Task: estimate the scalar-relativistic PBE0 result for a pair of neutral Rh and La atoms in vacuum (lowest-energy electronic solution found, head-on encounter, energy as ECM) (remark: not checked against measurements).
Answer: distance of closest approach (at 1000 eV) 0.718 Å and distance of closest approach (at 3000 eV) 0.521 Å

Q: What does scalar-relativistic r²SCAN give for a pair of neutral Xe and Ta atoms in vacuum (lowest-energy electronic solution found, head-on encounter, energy as ECM) (remark: not checked against measurements; lacks spin-orbit coupling, which matters here)?
A: The distance of closest approach (at 1 eV) is 2.447 Å, the distance of closest approach (at 3 eV) is 2.197 Å, the distance of closest approach (at 10 eV) is 1.900 Å, the distance of closest approach (at 30 eV) is 1.610 Å and the distance of closest approach (at 100 eV) is 1.289 Å.

Q: What does scalar-relativistic ωB97M-V give for a pair of neutral Cr and Sb atoms in vacuum (lowest-energy electronic solution found, head-on encounter, energy as ECM) (remark: not checked against measurements)?
A: The distance of closest approach (at 1 eV) is 1.989 Å, the distance of closest approach (at 3 eV) is 1.872 Å, the distance of closest approach (at 10 eV) is 1.661 Å, the distance of closest approach (at 30 eV) is 1.413 Å, the distance of closest approach (at 100 eV) is 1.125 Å and the distance of closest approach (at 300 eV) is 0.858 Å.

Task: estimate the scalar-relativistic Hartree-Fock result for a pair of neutral Xe and Re atoms in vacuum (lowest-energy electronic solution found, head-on encounter, energy as ECM) (remark: not checked against measurements; lacks spin-orbit coupling, which matters here).
Answer: distance of closest approach (at 1 eV) 2.930 Å, distance of closest approach (at 3 eV) 2.403 Å, distance of closest approach (at 10 eV) 1.964 Å, distance of closest approach (at 30 eV) 1.635 Å and distance of closest approach (at 100 eV) 1.306 Å